First-principles data

HSE06 (relaxed in HSE06) run on substitutional Cl at the O site in low-density amorphous InGaZnO4 (ρ = 4.75 g/cm³), at an O site originally bonded to Ga at 1.83 Å, Zn at 2.00 Å, In at 2.06 Å (remark: a learned potential made the glass; not checked against measurements; one site in one model; the ion has left its site, so it's more like an interstitial near a neutral vacancy) finished: (+/−) transition level below the conduction band = -0.20 eV